DFT results

With r²SCAN, we obtain for the (10-12) surface plane of ScHf2C3 (space group P-3m1) a work function Φ of 4.51 eV.

Calculations on MgBeTe2 (space group I-42d) with PBE0 yield a cell volume per atom of 27.5 A^3/atom.

Calculations on the (100) surface of Al2SiTe (space group I-42d) with r²SCAN yield a surface formation energy of 0.80 J/m^2.

With r²SCAN, we obtain for Cu2ZnSiS4 (space group Pmn21) a maximum electromechanical coupling coefficient k_t² of 0.3 %, a piezoelectric charge coefficient d_33 along the direction of its maximum of 1.8 pC/N, an e_33,max of 0.21 C/m2, a maximum effective transverse piezoelectric coefficient e31,f of 0.19 C/m2, a maximum piezoelectric voltage constant g_33 of 21.8 mV m/N and a max. harvester FoM e31,f²/ε of 0.4 GPa.